Task: estimate the transition-state theory on optB88-vdW//r²SCAN+rVV10 result for MoO2Cl2 adsorbed on a full inhibitor layer of 3-hexyne (bound by hexyne + H* → C6H11*; 2.5 per nm²), less one molecule per cell, on amorphous HfO2 surface with an OH density of 6.7 nm⁻² (at a gas pressure of 10 Pa, in a 1.19 nm² simulation cell) (remark: not checked against measurements; one patch of a glass that a learned potential made; with estimated vibrations).
Answer: log10 of the equilibrium fractional coverage by the intact molecule at 400 °C, ignoring reactions -6.4

Task: estimate the rev-vdW-DF2//r²SCAN+rVV10 result for the reaction [C6H5O]* + Ru(tmm)(CO)3 → [C6H5O]Ru(tmm)(CO)2* + CO (Ru(tmm)(CO)3 = tricarbonyl(trimethylenemethane)ruthenium) at a full inhibitor layer of phenol (bound by phenol → C6H5O* + ½ H2; 2.5 per nm²) on clean Ru(0001) surface (supercell area of 1.57 nm²) (remark: not checked against measurements).
Answer: ETS relative to the separated reactants 1.31 eV, ΔE‡ (from the adsorbed state) 1.82 eV, reaction energy from the separated reactants to the adsorbed products 0.87 eV and energy of the separated products relative to the separated reactants 1.05 eV

Q: What does optB88-vdW//r²SCAN+rVV10 give for W(CO)6 adsorbed on a full inhibitor layer of butanethiol (bound by BuSH → C4H9S* + ½ H2; 6.1 per nm²), less one molecule per cell, on clean W(110) surface (supercell area of 1.48 nm²) (remark: not checked against measurements; the reference layer relaxed to a lower form)?
A: The E_ads of the molecule (negative = bound) is -0.73 eV.

Task: estimate the rev-vdW-DF2//r²SCAN+rVV10 result for H2 adsorbed on hydroxylated monoclinic ZrO2(-111), with 4.5 bridging OH per nm², carrying the product of O-H* + Mo(MeCp)(CO)2(NO) → O-Mo(CO)2(NO)* + MeCpH (supercell area of 1.33 nm²) (remark: not checked against measurements; the reference surface relaxed to a lower form).
Answer: E_ads of the molecule (negative = bound) -0.06 eV

Task: estimate the transition-state theory on optB88-vdW//r²SCAN+rVV10 result for the reaction Ru(tmm)(CO)3 → Ru(tmm)(CO)2* + CO (Ru(tmm)(CO)3 = tricarbonyl(trimethylenemethane)ruthenium) at a full inhibitor layer of (dimethylamino)dimethyl(octyl)silane (bound by SiMe2(nOct)(NMe2) + H* → SiC10H23* + C2H7N; 2.8 per nm²), less one molecule per cell, on amorphous SiO2 surface with an OH density of 4.1 nm⁻² (at a gas pressure of 10 Pa, in a 1.45 nm² simulation cell) (remark: not checked against measurements; an unconfirmed saddle; one patch of a glass that a learned potential made; the reference layer relaxed to a lower form; the slab has a lower form; with estimated vibrations).
Answer: Arrhenius activation energy for reaction from the adsorbed state (250 °C) 1.78 eV, log k (base 10, k in s⁻¹) for the surface reaction from the adsorbed state at 250 °C -5.2, log10 of the rate constant of the reverse reaction in s⁻¹ at 250 °C 9.8 and log10 of the reaction probability per impingement at T = 250 °C -14.7

Q: What does transition-state theory on r²SCAN+rVV10 give for the reaction C5H13O3Si* + H2O → C5H14O3Si + OH* at a full inhibitor layer of trimethoxy(propyl)silane (bound by Si(nPr)(OMe)3 + H* → SiC5H13O2* + CH4O; 2.0 per nm²) on amorphous WO3 slab with a surface OH density of 4.1 per nm², modeling the native oxide on tungsten (at a gas pressure of 10 Pa, in a 1.46 nm² simulation cell) (remark: this method missed its lab check on layers' densities and losses; a higher saddle may lie on the way; one patch of a glass that a learned potential made; with estimated vibrations)?
A: The lg(A/s⁻¹) for the forward reaction of the adsorbed reactant, T = 250 °C is 10.6 and the log k (base 10, k in s⁻¹) for the surface reaction from the adsorbed state at 250 °C is -2.3.

Q: What does transition-state theory on rev-vdW-DF2//r²SCAN+rVV10 give for the reaction Ru(EtCp)2 → Ru(EtCp)* + EtCp* (Ru(EtCp)2 = bis(ethylcyclopentadienyl)ruthenium) on clean Rh(111) surface (at a gas pressure of 10 Pa, in a 0.99 nm² simulation cell) (remark: this method missed its lab check on sticking probabilities; a higher saddle may lie on the way; crowded by its periodic images; its electronic state is in doubt; r2SCAN+rVV10's magnetism here may be an artefact)?
A: The log10 of the rate constant of the reverse reaction in s⁻¹ at 250 °C is 4.6 and the log10 of the reaction probability per impingement at T = 250 °C is 0.0.

Task: estimate the transition-state theory on r²SCAN+rVV10 result for the reaction Hf(NMe2)4 → C8H23HfN4* + H* (by C-H scission; Hf(NMe2)4 = tetrakis(dimethylamido)hafnium) at a full inhibitor layer of acetylacetone (enol) (bound by Hacac → C5H7O2* + H*; 2.6 per nm²) on bare TiSi2 (C54) (001) (at a gas pressure of 10 Pa, in a 1.57 nm² simulation cell) (remark: not checked against measurements; assumes that the H is carried off; other bonds change too; the slab has a lower form; with estimated vibrations).
Answer: common logarithm of the net per-site reaction rate in s⁻¹ at 150 °C, competition from other reactions ignored -19.7, common logarithm of the net per-site reaction rate in s⁻¹ at 250 °C, competition from other reactions ignored -17.4 and common logarithm of the net per-site reaction rate in s⁻¹ at 350 °C, competition from other reactions ignored -15.7

Task: estimate the transition-state theory on ωB97M-V//r²SCAN+rVV10 result for tricarbonyl(trimethylenemethane)ruthenium adsorbed on β-Si3N4(0001) with 6.0 Si-H and 6.0 NH per nm² (1.50 nm² cell, gas at 10 Pa) (remark: not checked against measurements).
Answer: log10 of the equilibrium fractional coverage by the intact molecule at 250 °C, ignoring reactions -8.2

Task: estimate the transition-state theory on r²SCAN+rVV10 result for bis(ethylcyclopentadienyl)ruthenium adsorbed on amorphous Al2O3 with 7.2 F per nm² (1.11 nm² cell) (remark: not checked against measurements; one patch of a glass that a learned potential made; the slab has a lower form).
Answer: activation energy of non-dissociative desorption at 250 °C (Arrhenius) 1.15 eV, log10 of the pre-exponential factor for molecular desorption in s⁻¹ at 250 °C 17.6, log10 of the molecular desorption rate constant in s⁻¹ at 150 °C 3.9, log10 of the molecular desorption rate constant in s⁻¹ at 250 °C 6.6, log10 of the molecular desorption rate constant in s⁻¹ at 350 °C 8.3 and log10 of the molecular desorption rate constant in s⁻¹ at 450 °C 9.6

Task: estimate the optB88-vdW//r²SCAN+rVV10 result for the reaction Ru(CO)3(tmm·H)* + H2 → RuH(CO)3* + tmm·H2 on amorphous MoO3 with 4.1 OH per nm² (a model of molybdenum's native oxide), carrying the product of O-H* + Ru(tmm)(CO)3 → O-Ru(CO)3(tmm·H)* (1.46 nm² cell) (remark: not checked against measurements; one patch of a glass that a learned potential made).
Answer: ΔE‡ (from the adsorbed state) 1.41 eV, ETS relative to the separated reactants 1.20 eV, reaction energy from the separated reactants to the adsorbed products -0.37 eV, energy of the separated products relative to the separated reactants 0.48 eV and desorption energy E_des of the gas-phase product 0.85 eV

Task: estimate the optB88-vdW//r²SCAN+rVV10 result for the reaction Mo(PhEt)2 → Mo(PhEt)* + PhEt (Mo(PhEt)2 = bis(ethylbenzene)molybdenum) on H-passivated 4H-SiC(0001) with one H atom per top-layer Si (supercell area of 0.98 nm²) (remark: not checked against measurements; a structure isn't fully relaxed; on the hexagonally stacked one of this polytype's two terraces).
Answer: energy of the separated products relative to the separated reactants 0.40 eV